Calculated properties

Compound  Symmetry  Case  Functional  Electron work function [eV]
(101) orthorhombic Hf$_3$CoRh$_2$Bi$_3$ surface  Pnma, #62  -  r2SCAN  4.3
Ir3AlBi2  P-62m  (0001) surface  r2SCAN  4.1
(111) tetragonal Co$_7$Ni$_8$Ga surface  I4/mmm, #139  -  r2SCAN  5.0
(10-11) hexagonal V$_3$CoBe$_3$B$_2$ surface  P-62m, #189  without spin polarization  r2SCAN  4.4
(10-11) rhombohedral W$_2$ReC$_3$ surface  R32, #155  -  r2SCAN  4.3
(01-18) rhombohedral LiMn$_3$Ge$_2$Te$_6$ surface  R-3m, #166  -  r2SCAN  4.9
Ta3Ge  P42/n  (110) surface  PBEsol  3.9
(01-12) rhombohedral Pd$_3$B$_2$ surface  R-3c, #167  -  r2SCAN  4.7
(201) monoclinic MnFeSi$_2$ surface  P2$_1$, #4  -  r2SCAN  4.9
Nb6C5H  C2/m  (10-1) surface  r2SCAN  3.6
(10-11) rhombohedral Sc$_2$BS surface  R-3m, #166  -  r2SCAN  2.6
Hf3O  R-3c  (01-12) surface  r2SCAN  3.8